## Ga2GeBi2 [C2/m, monoclinic]
r²SCAN+rVV10 results
formation energy: 0.17 eV atom⁻¹